Computed values

Formula, Space group, Theory, Remark, Result
triclinic CdMgSi2Sb3P, P1, r²SCAN, doubtful, average ε∞ 11.92; orientationally averaged refractive index in the long-wavelength limit 3.453
TaNb2S2Se4, P3m1, vdW-DF3-opt1, -, mean atomic volume 21 A^3/atom
CsNa2Bi, R-3m, LDA, doubtful: it relaxed to a cell whose proportions differ from the given one's by over 8%, calculated smallest direct gap 0.018 eV
WC-type MoN, P-6m2, GGA-PBEsol, -, electronic density of states near the Fermi level (within about 0.4 eV) 0.536 states/eV per atom
orthorhombic ordered PtSi0.25Ge0.75, Pmm2, LDA, -, electronic density of states near the Fermi level (within about 0.2 eV) 0.847 states/eV per atom
cubic Fe4VNb3Sb4, P-43m, GGA-PBEsol, -, longitudinal sound velocity vl (polycrystalline) 5.760 km s⁻¹; isotropic aggregate VS 3.017 km s⁻¹; Debye temperature from elastic constants 393.0 K
hexagonal ZnAu3, P6_3/mmc, vdW-DF-cx, -, electronic density of states near the Fermi level (within about 0.2 eV) 0.280 states/eV per atom
rhombohedral ordered Sn0.5Ge2.5Pb, R3m, r2SCAN+SOC, -, formation energy 0.2 eV/atom